Computed values

Compound; Case; Functional; Remark; Result
Cl substituting for Ni at the metastable form of the coincidence interface of Si-terminated NiSi2(111) with N-terminated TiN(111); area per solute 0.88 nm², supercell with 7:12 surface cells, rotation angle 10.9°, in-plane strains in TiN of -2.8% and -2.8%; DFT-r2SCAN; "this method missed its lab check; an idealized interface, with no sites tried inside the TiN; the clean interface may be only metastable; the fracture surfaces are metastable; a lower, rearranged form isn't counted; the conductor would break within itself first"; "Rice-Wang embrittlement energy per solute atom, signed negative for embrittlers and positive for cohesion enhancers, solute ending up on the NiSi2 fracture surface -1.17 eV; change in ideal work of separation per unit area on solute segregation, solute remaining on the NiSi2 surface -0.21 J/m²"
α-cristobalite SiO2(101) with 2.4 OSiMe3 and 2.4 OH per nm²; "O atom (in O2; bonded to O, and to Si of the surface) of reacted O2 (turned into CH3O2 (with CH3 from the slab, on Si)), coverage 0.61 per nm²"; HSE06 ΔSCF on r2SCAN+rVV10 geometries; "not checked against measurements; one of several forms of this termination; other products may be lower; less sure, as electrons probably drifted into a level that the hole pulls down"; O 1s core-level shift with respect to O bound to 2 H atoms in gaseous H2O -1.87 eV
(21-31) twin boundary in hcp ruthenium containing tantalum impurities; dopant on Ru site, 3.21 dopant atoms/nm²; LAK + Landauer transport; "the same calculation in r2SCAN missed its lab check on pure metals' clean boundaries; may not be converged"; "excess specific resistance relative to the clean boundary 0.13 fΩ m²; Sharvin-corrected specific resistance 0.908 fΩ m²; 1 − T̄ (T̄ = mean electron transmission probability) 58.0 %; Landauer G/A 0.6381 ×10¹⁵ S/m²"
a-InGaZnO4 obtained at a quenching rate of 3 K ps⁻¹; "In atom (bonded to 4 O; to 5 O without the defect; 2.56 Å from the defect) at an O vacancy (charge 0; the missing O was bonded to 1 In, 1 Ga and 2 Zn; nearest metals Ga at 1.7 Å, Zn at 1.7 Å, In at 2.6 Å, Zn at 2.8 Å and Ga at 3.7 Å)"; DFT-r2SCAN; "not checked against measurements; a learned potential made the glass; with the core hole its sign may differ"; "In 1s binding energy shift in the initial-state approximation, relative to the In mean in the pristine film -0.13 eV; initial-state contribution to the In 1s binding energy shift, referenced to the same atom with no defect present -0.27 eV"
antipolar orthorhombic (Pbca) Hf0.5Zr0.5O2 with Al on 12.5% of the cation sites and Ta on 12.5% of the cation sites; stress-free, one quasi-random Hf12Zr12Al4Ta4O64 cell; r2SCAN+rVV10; not checked against measurements; ΔE vs. Pca2_1 20.4 meV per formula unit
AlN(0001), with three F for every four top Al atoms; etch step *AlF2 + HF(g) → *AlF2-F + H (on 1 N) (HF splitting its H-F bond), lateral cell size: 1.00 nm²; HSE06-D3(BJ)//r2SCAN+rVV10; "one edge is a state of the slab's back; the polar slab has an unscreened field"; "computed pre-reaction bandgap of the thin slab with surface states 3.95 eV; HOMO level of the slab before the etch step (E_vac = 0) -9.03 eV; E_LUMO (slab, before reaction, vs. vacuum) -5.08 eV; computed electronic band gap of the thin slab in the transition structure, with surface states included 3.90 eV"
W(110) with 0.9 Br per nm² on its terrace; etch step *WBr + *Br → WBr2(g) (the W is an adatom, and takes Br from the terrace), 1.13 nm² cell; rev-vdW-DF2//r2SCAN+rVV10; "not checked against measurements; a higher saddle may lie on the way; the open-shell product is less sure"; effective activation energy E_a,eff (largest uphill climb from any state to a later one, desorption included) 7.19 eV
gas-phase reaction BiF → Bi + F; -; a collision-limit estimate on ωB97M(2)//PBE0-D3(BJ); "not checked against measurements; spin-orbit coupling is treated only roughly"; "upper limit of log10 k∞ (k∞ in s⁻¹) at 200 °C -26.1; upper limit of log10 k∞ (k∞ in s⁻¹) at 300 °C -18.9; upper limit of log10 k∞ (k∞ in s⁻¹) at 400 °C -13.8"
polar orthorhombic (Pca21) Hf0.5Zr0.5O2 with Sc on 6.25% of the cation sites and compensating vacancies on 1.56% of the O sites; (111) film at +3% biaxial strain, one quasi-random Hf15Zr15Sc2O63 cell, uniform polarization reversal with oxygen crossing the cation planes, through Pbcm; DFT-PBEsol; not checked against measurements; "ΔE_sw (switching barrier) 166.1 meV per formula unit; energy of the switched state relative to the initial state, with the dopant sites unchanged -6.4 meV per formula unit; ½ΔP on switching, c-axis component 73.8 μC/cm²"
La_i in amorphous Si3N4; q = +3, E_F = E_g/2 above the VBM, average of the lowest-energy sites of all cells; DD-PBE0 on r2SCAN geometries; "not checked against measurements; a learned potential made the glass; the guest binds to a flaw of the glass in some cells"; solution energy with a gas-phase La atom as reference -4.94 eV
bare Cu(111); "reaction Hf(NMe2)4 → C8H23HfN4* + H* (by C-H scission; Hf(NMe2)4 = tetrakis(dimethylamido)hafnium) at a full inhibitor layer of hexanethiol (bound by HexSH → C6H13S* + ½ H2; 6.1 per nm²), less one molecule per cell,, 1.48 nm² cell, gas at 10 Pa"; transition-state theory on r2SCAN+rVV10; "not checked against measurements; a structure isn't fully relaxed; a surface atom is drawn up, over an unknown barrier; from a constrained structure, not a true saddle; includes a rearrangement of the surface; the inhibitors move aside, over an unknown barrier; with estimated vibrations"; "activation energy for reaction out of the adsorbed state from the Arrhenius equation at 250 °C 3.55 eV; log10 of the pre-exponential factor for the reaction from the adsorbed state in s⁻¹ at 250 °C 9.9; log10(k/s⁻¹) from the adsorbed state at 250 °C -24.3; log10 of the reactive sticking coefficient at 250 °C -39.0"
monoclinic ZrO2; H interstitial next to a N dopant on an O site, charge -1, spin 1/2, on the O site with 3 Zr at a mean 2.09 Å, about C1 symmetry, nucleus: H with 1 N at 1.03 Å and 2 Zr at 2.41 to 2.49 Å, part of the defect, 2.41 Å from the atom with the most spin; DD-PBE0 on HSE06 geometries; this charge is never the stable one; "¹H isotropic hyperfine coupling constant 6.14 MHz; ¹H dipolar hyperfine coupling T (A∥ = a_iso + 2T) 2.05 MHz; atomic spin population (Voronoi partitioning) 0.012 electrons"
amorphous H12Si108 (a-Si:H, 10 at.% H); reaction Si-H + H2O → Si-OH + H2 of one molecule with one Si-H bond, at one 1.49 Å bond picked as typical, with the attacked Si bonded to H at 1.49, H at 1.49, Si at 2.34 and Si at 2.36 Å, and the leaving H to 1 Si, before the molecule comes; r2SCAN+rVV10; a learned potential made the glass; "Bader charge on the attacked Si atom 1.34 e; partial charge (Bader) on the leaving H -0.63 e"
gaseous WBr3; name: tungsten tribromide; ωB97X-D3(BJ); -; zero-point energy E_ZP 0.065 eV
gas-phase dissociative ionization e⁻ + PEt3 → PEt2 + C2H5⁺ + 2 e⁻; -; ωB97M-V//ωB97X-D3(BJ); not checked against measurements; thermodynamic threshold energy at 0 K 11.03 eV
pair of neutral La and Tl atoms in vacuum; energies in the center-of-mass system, classical scattering by the repulsive branch of the lowest state identified; scalar-relativistic Hartree-Fock; not checked against measurements; "momentum-transfer cross section at 100 eV 6.41 Å²; momentum-transfer cross section at 300 eV 4.07 Å²; momentum-transfer cross section at 1000 eV 2.36 Å²; momentum-transfer cross section at 3000 eV 1.32 Å²"